Crystal & Case & Theory & Remark & no. of broken back bonds (whole cell) \\
\hline
AlN(10-10), with one OH on each top Al and one H on each top N, after adsorbing 4.3 HCl per nm² & A = 0.93 nm² per surface cell & r2SCAN+rVV10 & a rebuilt layer, which a real surface needn't reach; the starting surface has a lower form & 9 \\